Simulation summary

When an antipolar o-Hf₀.₅Zr₀.₅O₂ (100) film (Pbca, freestanding, 6 cation layers thick) (top and bottom each with 1 replacement(s) of one O by 2 Cl per 27 Å² cell, alternating atomic layers of Hf and Zr, (hkl) in the 10.0 × 5.2 × 5.1 Å setting) is calculated with r²SCAN+rVV10 (remark: not checked against measurements), the mean cation–Cl bond length for 2-coordinate Cl at the surface is 2.61 Å, the avg. Bader charge of surface Cl (CN = 2) is -0.64 e, the mean cation–O bond length for 2-coordinate O at the surface is 1.91 Å, the avg. Bader charge of surface O (CN = 2) is -1.15 e, the mean cation–O bond length for 4-coordinate O at the surface is 2.18 Å and the avg. Bader charge of surface O (CN = 4) is -1.36 e.
When an N atom (bonded to 2 C, and to Zn of the surface) of intact adsorbed pyridine on fluorinated w-ZnO(101̄0), 11.9 F nm⁻² (surface concentration Γ = 0.75 nm⁻²) is calculated with r²SCAN ΔSCF on r²SCAN+rVV10 geometries (remark: its lab check passed, but had no case like this; the surface is metastable, as it has a lower form; a bond of the surface opens), the binding energy E_b of the nitrogen 1s level with respect to the vacuum level of the surface without adsorbates (calibrated to one measured line) is 406.52 eV.
We ran LAK on r²SCAN geometries on an O atom (bonded to 3 In and 1 Ga at 2.10 to 2.28 Å) in amorphous In-Ga oxide (In:Ga = 3:1) (defect-free, quenched sample 5) (remark: such values missed their lab check; a learned potential made the glass; the sign means little, as η is near 1) and found that its ¹⁷O C_Q is -3.18 MHz.
When a shorted capacitor of wurtzite Al0.67Sc0.33N (0001) between Pt(111) electrodes (8 cation planes thick, ordered alloy with zigzag chains of the rarer cation, fcc Pt strained to fit the film, single domain, with 1/3 O added for each outermost cation at its top interface, polarized away from the top interface) is calculated with PBEsol with a finer k-mesh on r²SCAN+rVV10 geometries (remark: not checked against measurements; an interface reacted; includes any change in the interface's reconstruction), the formation energy of the O-rich interface from the stoichiometric one, referenced to O₂ at 0 K without correction is -3.00 eV per O added.
When the Zn_{Si}–C_{Si} pair in Si (silicon) (energetically preferred configuration in each charge state) is calculated with DFT-HSE06, the relaxation volume in charge state -2 with the Fermi level at the valence band maximum is -22.4 Å^3, the relaxation volume ΔV_rel of the -2 charge state, Fermi energy at the conduction band edge is -16.7 Å^3, the rate of change of the formation energy with equibiaxial tensile strain in (001), charge -2, Fermi level at the top of the valence band is 172 meV/%, the rate of change of the formation energy with uniaxial-stress tensile strain along [110], q = -2, Fermi energy at the valence band edge, lowest value over orientations is 72 meV/% and the maximum strain derivative of the defect formation energy over orientations, uniaxial tension along [110], charge state -2, Fermi level at the VBM is 89 meV/%.
We ran transition-state theory on r²SCAN on r²SCAN+rVV10 geometries on one H2O molecule in Nb₂O₅ glass (remark: not checked against measurements; a learned potential made the glass; for the intact gas, which may also react with the glass; uncertain by an order of magnitude or more; a real film may be far more permeable; in some cells one of the path's saddles is unconfirmed, so the barrier may be too low, or a lower path may be missing, or what the saddle joins is unconfirmed, or the barrier is only a lower bound for its path, or the energy may include a settling of the glass) and found that its log10 P (P in mol m⁻¹ s⁻¹ Pa⁻¹, dilute gas, 200 °C, median of 5 cells) is -20.1 and its log10 P (P in mol m⁻¹ s⁻¹ Pa⁻¹, dilute gas, 400 °C, median of 5 cells) is -18.8.
When GaP (F-43m) with C on 6.25% of the P sites (1.5×10²¹ cm⁻³) (periodic array of neutral dopants, at the undoped r2SCAN lattice, no spin-orbit coupling) is calculated with DFT-r2SCAN (remark: not checked against measurements), the depth of the Fermi level below the VBM is 0.319 eV and the energy difference between the conduction band edge and the Fermi level (E_c − E_F) is 2.174 eV.
When the gas-phase protolysis SiCl2(OH)2 + H2O → SiCl(OH)3 + HCl is calculated with PW6B95-D3(BJ)//ωB97X-D3(BJ), the Δ_rH(298 K) is -18.8 kJ mol⁻¹.
We ran r²SCAN+rVV10//rev-vdW-DF2 on the ring-opening step cyclo[C(CH₃)(NCH₃)N(CH₃)Si]* -> SiC(CH₃)(NCH₃)₂* on the Co(0001) surface (remark: the same calculation in rev-vdW-DF2 missed its lab check; an earlier saddle may be higher; only an estimate, as no saddle converged) and found that its E_a from the adsorbed reactant is 0.52 eV.
When the carbon interstitial (C_i) in the vicinity of the SiO₂–4H-SiC(112̄0) interface (1.3 Å into the amorphous SiO2 from interface 2, bonded to 1 C + 1 H + 1 O + 1 Si at charge +2, bonded to 1 O + 2 Si at charge -2) is calculated with DFT-r2SCAN (remark: one site in one model; one charge is only metastable; includes a wider rearrangement of the stack; the defect moves or rebonds away from this site; the same calculation in HSE06 missed its lab check), the E_t − E_v (0/-1), 4H-SiC is 3.88 eV and the E_t − E_v (0/-2), 4H-SiC is 3.61 eV.
When interstitial C in Ag (space group Fm-3m) (most stable site, C next to 6 Ag) is calculated with DFT-r2SCAN (remark: rough, from a coarse k-mesh), the relaxation volume is 7.1 Å^3.
When the ligand dissociation step (cyclo[C(CH₂)CHCHCHCH])Ir(CHD)(ad) → cyclo[C(CH₂)CHCHCHCH](ad) + Ir(CHD)(ad) on the (100) facet of Ir (chd: 1,3-cyclohexadiene) is calculated with r²SCAN+rVV10//rev-vdW-DF2 (remark: the same calculation in rev-vdW-DF2 missed its lab check; an adsorbate's ring lies on the surface, and has nearly left its metal; the barrier may be far too high, as the path may not begin at the reactant's lowest pose), the E_a from the adsorbed reactant is 1.19 eV.
When the gas-phase dissociative ionization e⁻ + HfCl(NMe2)3 → HfCl(NMe2)2 + NMe2⁺ (rearranged) + 2 e⁻ is calculated with B2GP-PLYP-D3(BJ)//ωB97X-D3(BJ) (remark: not checked against measurements), the thermochemical onset at 0 K is 10.03 eV.
When a freestanding 2H-phase WSe₂ monolayer with one Se atom replaced by F under 2% in-plane biaxial tension is calculated with DFT-HSE06 (remark: such sites, shapes and spins missed their lab check), the total magnetic moment (spin only) in charge state +1 is 0.0 Bohr magnetons, the nearest-neighbour F–W distance in charge state +1 is 2.24 Å, the F Bader charge, charge state +1 is -0.75 e, the total magnetic moment (spin only) in charge state 0 is 1 Bohr magnetons, the nearest-neighbour F–W distance in charge state 0 is 2.15 Å and the F Bader charge, charge state 0 is -0.76 e.
We ran HSE06-D3(BJ)//r²SCAN+rVV10 on the etch step (*N)(*O)2SiF + HF(g) + HF(g) → (*O)2SiF2 + *NH + HF(g) (HF breaking the Si-N back bond, with a second HF as the proton's relay) on amorphous Si₂N₂O with NH₂, OH and NH surface densities of 1.7, 3.4 and 3.4 nm⁻², respectively (bond cleavage at the Si initially bound to F (1.59 Å), O (1.62 Å), O (1.62 Å) and N (1.70 Å), the broken bond being 1.70 Å long, 1.18 nm² cell) (remark: one patch of a glass that a learned potential made; one site of one small amorphous model; the surface is metastable, as it has a lower form) and found that its vacuum-referenced highest occupied eigenvalue of the slab prior to the step is -6.69 eV and its slab LUMO energy vs. vacuum before the reaction step is -1.42 eV.
We ran DFT-r2SCAN on Os migration by the vacancy mechanism in MoC (space group P-6m2) (on Mo's site, paired with a vacancy of Mo, rich limits set by the pure elements or spontaneous vacancies, ignoring other compounds) (remark: this method missed its lab check; diffusion in real samples may be far faster) and found that its activation energy of diffusion with equilibrium vacancies, Mo-rich is 9.09 eV and its activation energy of diffusion with equilibrium vacancies, C-rich is 8.66 eV.